Computed values

OH-terminated amorphous SiO2 (4.1 OH/nm²), reaction O-H* + O-Hf(NEt2)3* → (O)2Hf(NEt2)2* + HNEt2 (later ligand exchange; following O-H* + Hf(NEt2)4 → O-Hf(NEt2)3* + HNEt2; the grafted Hf is bonded to one O of the surface), 1.45 nm² simulation cell / rev-vdW-DF2//r²SCAN+rVV10 (remark: not checked against measurements; one patch of a glass that a learned potential made) / reaction energy to infinitely separated products (best site among those sampled): -0.16 eV
clean Ru(0001), reaction [CH3S]* + HfCp(NMe2)3 → NMe2* + [CH3S]Hf(C5H5)(NMe2)2 (HfCp(NMe2)3 = (cyclopentadienyl)tris(dimethylamido)hafnium) at a full inhibitor layer of methanethiol (bound by MeSH → CH3S* + ½ H2; 6.3 per nm²), less one molecule per cell,, 1.57 nm² periodic slab model / rev-vdW-DF2//r²SCAN+rVV10 (remark: not checked against measurements) / ΔE_rxn (separated reactants → adsorbed products): 1.75 eV
the reaction CNH2* → NH2* + C* on Si-terminated C54-TiSi2(111) / r²SCAN+rVV10//rev-vdW-DF2 (remark: not checked against measurements; the surface itself rearranges) / surface reaction energy ΔE, each adsorbate in its own cell: -1.12 eV
adsorbate-free TiN(100), reaction H2 → H* + H* (dissociative adsorption), 1.16 nm² simulation cell / RPBE//r²SCAN+rVV10 (remark: not checked against measurements) / reaction energy ΔE, separated reactants → product: 0.96 eV / E(product, best site found) − E(separated reactants): 0.80 eV
dissociation of adsorbed N(CH3)3 into CH3N(CH2)CH3* and H* on Al-terminated θ-CuAl2(001) / optB88-vdW//rev-vdW-DF2 (remark: not checked against measurements) / surface reaction energy ΔE, each adsorbate in its own cell: 0.12 eV
Si(100)-(2×1), with one Cl on each dimer atom, reaction PH2(tBu) → PH(tBu)* + H* (opening one of the surface's Si-Si bonds; PH2(tBu) = (tert-butyl)phosphine), 1.18 nm² cell / ωB97M-V//r²SCAN+rVV10 (remark: not checked against measurements) / ΔE_rxn (separated reactants → adsorbed products): 0.24 eV
surface reaction MoF6(ad) → MoF5(ad) + F(ad) on the Si termination of tetragonal MoSi2(112) in the presence of preadsorbed Si (16.9 atoms per nm²), periodic surface cell of 1.24 square nanometres / RPBE//rev-vdW-DF2 (remark: this method puts whole depositions too far uphill; the layer rearranges into a lower form than its reference; the surface itself rearranges; an adsorbed state may be short-lived; a ligand has nearly left the adsorbed molecule; the layer has a lower arrangement that the search missed) / surface reaction energy ΔE, each adsorbate in its own cell: -0.24 eV
AlN in non-crystalline form, reaction Al-N + H2O → Al-OH + H-N of one molecule with one Al-N bond, lowest-lying among such bonds considered / r²SCAN on r²SCAN+rVV10 geometries (remark: the same calculation in r2SCAN+rVV10 missed its lab check on reaction energies; a learned potential made the glass; the search is unsure in glasses with a metal; the attacked bond doesn't fully break) / ΔE_rxn (vs. free molecule + empty glass, negative = favourable): -2.12 eV
COH* → CO* + H* on Mo(110) / optB88-vdW//rev-vdW-DF2 (remark: not checked against measurements) / surface reaction energy ΔE, each adsorbate in its own cell: -0.87 eV
WBr* + H* → W* + HBr* step on the Si-terminated (112) facet of tetragonal WSi2 / optB88-vdW//rev-vdW-DF2 (remark: this method puts whole depositions too far uphill) / surface reaction energy ΔE, each adsorbate in its own cell: 2.89 eV
the reaction CH3C(CH3)N* + O* → CH3C(CH2)N* + OH* on W(110) / RPBE//rev-vdW-DF2 (remark: not checked against measurements) / surface reaction energy ΔE, each adsorbate in its own cell: 0.71 eV
CH2CCCHCHC* → CHCCCHCHC* + H* on Rh(211) / r²SCAN+rVV10//rev-vdW-DF2 (remark: not checked against measurements; the slab's lower magnetic state isn't used) / surface reaction energy ΔE, each adsorbate in its own cell: -0.08 eV